Simulation summary

formula, space group, functional, remark, result
Sc3Ca2Sb4, "P21/c, No. 14", r2SCAN+rVV10, "metallic, and in good metals electrons carry most of the heat", Pugh's ductility index (B/G) 1.61; v_l 4.71 km s⁻¹; shear wave velocity 2.75 km s⁻¹; mean sound velocity v_m 3.05 km s⁻¹; Debye temperature (Θ_D) 307 K; minimum phonon thermal conductivity 0.65 W/(m·K)
ZnPtMg2, "I-4m2, No. 119", DFT-r2SCAN, -, product of resistivity and electron mean free path along the least favourable axis 15.3 ×10⁻¹⁶ Ω m²